F-terminated amorphous Al2O3 (7.2 F nm⁻²), tricarbonyl(trimethylenemethane)ruthenium adsorbed on a full inhibitor layer of (dimethylamino)trimethylsilane (bound by SiMe3(NMe2) → SiMe3(NMe2)*; 0.9 per nm²), surface cell area 1.11 nm²; transition-state theory on r2SCAN+rVV10 (remark: not checked against measurements; one patch of a glass that a learned potential made; the slab has a lower form; with estimated vibrations); Arrhenius E_des for intact molecular desorption at 250 °C 0.79 eV; log₁₀ of the Arrhenius prefactor for desorption of the intact molecule, in s⁻¹, at 250 °C 17.6; log10 of the molecular desorption rate constant in s⁻¹ at 150 °C 8.1; log10 of the molecular desorption rate constant in s⁻¹ at 250 °C 9.9; log10 of the molecular desorption rate constant in s⁻¹ at 350 °C 11.2
amorphous HfO2 surface with an OH density of 6.7 nm⁻², tricarbonyl(cycloheptatriene)molybdenum adsorbed, surface cell area 1.19 nm²; transition-state theory on rev-vdW-DF2//r2SCAN+rVV10 (remark: not checked against measurements; one patch of a glass that a learned potential made); Arrhenius E_des for intact molecular desorption at 250 °C 0.88 eV; log10 of the molecular desorption rate constant in s⁻¹ at 150 °C 7.9; log10 of the molecular desorption rate constant in s⁻¹ at 250 °C 9.9; log10 of the molecular desorption rate constant in s⁻¹ at 350 °C 11.2; log10 of the molecular desorption rate constant in s⁻¹ at 450 °C 12.2
clean (0001) surface of ruthenium, RuO4 adsorbed on a full inhibitor layer of butanoic acid (bound by nPrCOOH → C4H7O2* + ½ H2; 6.3 per nm²), surface cell area 1.57 nm²; transition-state theory on rev-vdW-DF2//r2SCAN+rVV10 (remark: not checked against measurements; it binds more strongly between the inhibitors; the adsorbed precursor is ionized, so this holds only at about one per cell; with estimated vibrations); Arrhenius E_des for intact molecular desorption at 250 °C 0.60 eV; log10 of the molecular desorption rate constant in s⁻¹ at 150 °C 8.2; log10 of the molecular desorption rate constant in s⁻¹ at 250 °C 9.6; log10 of the molecular desorption rate constant in s⁻¹ at 350 °C 10.5
wurtzite CoO(0001) with 5.7 bridging OH per nm² (a model of cobalt's native oxide), MoO2Cl2 adsorbed on a full inhibitor layer of butylphosphonic acid (bound by BuPO3H2 → PC4H10O3* + H*; 2.8 per nm²), less one molecule per cell,, 1.40 nm² cell; transition-state theory on rev-vdW-DF2//r2SCAN+rVV10 (remark: not checked against measurements; this method nearly closes the oxide's gap; with estimated vibrations); Arrhenius E_des for intact molecular desorption at 400 °C 1.76 eV; log10 of the molecular desorption rate constant in s⁻¹ at 250 °C 0.8; log10 of the molecular desorption rate constant in s⁻¹ at 400 °C 4.6; log10 of the molecular desorption rate constant in s⁻¹ at 550 °C 7.0